First-principles data

Ir(cyclo[C(CH$_2$CH$_2$)CHCHCHCH])(1,3-chd) on the Ir(100) surface, chd: 1,3-cyclohexadiene by rev-vdW-DF2 (remark: an adsorbate's ring lies on the surface, and has nearly left its metal; some starts fell apart, so it may be short-lived) => shortest iridium-iridium bond from adsorbate to surface 2.48 Å, d$_{min}$(C–Ir), adsorbate C to surface Ir 2.13 Å, maximum Ir–C bond distance in the adsorbate 2.12 Å, longest C-C bond length in the adsorbate 1.54 Å